DFT results

Calculations on rhombohedral Pd3Sn4 (#166) with PBEsol yield an energy of formation of -0.49 eV/atom. Calculations on tetragonal BaAu2BiSb (#129) with r2SCAN yield an energy of formation of -0.65 eV/atom. Calculations on monoclinic Ta2NiRh3 (#5) with optPBE-vdW yield an energy of formation of -0.40 eV/atom. Calculations on rhombohedral Ag2MoBr6 (#148) with HSE06 (remark: doubtful: it includes the strain energy of another functional's geometry) yield an energy of formation of -0.61 eV/atom. Calculations on tetragonal HfNbIn (#107) with OFR2 (remark: doubtful: it includes the strain energy of another functional's geometry) yield an energy of formation of -0.07 eV/atom. With r2SCAN, we obtain for iodide of Millon's base (Hg2NI) an energy of formation of 0.16 eV/atom. With BEEF-vdW, we obtain for orthorhombic SrAg2In5 (#71) (remark: doubtful: it includes the strain energy of another functional's geometry) an energy of formation of -0.14 eV/atom. Calculations on LiSr2RuO6 (I4/m) with r²SCAN+rVV10 (remark: doubtful: it includes the strain energy of another functional's geometry) yield an energy of formation of -2.13 eV/atom.